Calculated properties

rhombohedral As<sub>7</sub>NaRb<sub>2</sub> in #146 | HSEsol | cell volume per atom: 33.5 Å3/atom
LiRuWO6 in P-421m | r2SCAN+U | site magnetic moment (max.): 1.20 Bohr magnetons | spontaneous magnetization: 0.00 T | lowest energy among non-FM spin configurations, referenced to FM: -226 meV per magnetic atom
K4V2O7 in C2/m | r2SCAN+U | formation energy: -2.39 eV atom⁻¹
trigonal AcCuH<sub>6</sub>Sr in #156 | r2SCANh | calculated energy band gap: 1.60 eV